First-principles data

Crystal; Case; Theory; Remark; Average energy of the resonant Hf d level in the conduction band (VBM = 0) [eV]; Lower edge of the resonant Hf d level in the CB with respect to the VBM [eV]; Upper edge of the Hf d level in the conduction band relative to the VBM [eV]; Hf d-level occupancy (level in the CB) [%]; Hf character of the Hf d level in the conduction band [%]
SnO₂ (P42/mnm) heavily doped with Hf to 1.1×10²¹ cm⁻³ (4.17% substitution of Sn); neutral dopants arranged periodically, fixed undoped r2SCAN cell, without spin-orbit interaction; HSE06 on r²SCAN geometries; not checked against measurements; 6.04; 6.03; 6.06; 0.0; 34